When β-SeO2 is calculated with r2SCAN+rVV10, the ΔEf is -0.8 eV/atom. When SeO2 (P42/mbc) is measured, the formation enthalpy is -225.4 kJ/mol (298 K).